tetragonal Rh-Ni compound Rh4Ni (I4/mmm, tetragonal) by HSE12s → density of states within about 0.2 eV of the Fermi energy 0.766 states/eV per atom
tetragonal Ti-Mo-Cu compound Ti3MoCu2 (P4/mmm, tetragonal) by SG4 (remark: doubtful: it includes the strain energy of another functional's geometry) → heat of formation -0.09 eV/atom